Computed values

Formula  Symmetry  Functional  Remark  ΔH_mix relative to PtS2 (P-3m1) and PtTe2 (P-3m1) [meV per atom]
trigonal PtTeS  P3m1  r2SCAN+D3(BJ)  doubtful: the cell and its end members may not have kept one structure  53.51